Relaxed structures from a DFT study of the gas-phase protolysis RhH2Cl + H2 → RhH3 + HCl

They can include metastable forms and fragments. Learned potentials proposed many of the starting structures.

The reactants' complex (1 Cl, 4 H and 1 Rh atoms, singlet), relaxed in ωB97X-D3(BJ):
6
pbc="F F F"
Rh 0.255 -0.043 -0.331
Cl 0.427 1.528 -1.893
H -1.226 0.071 -0.147
H 0.192 0.891 0.836
H 0.501 -1.035 0.993
H -0.149 -1.412 0.542
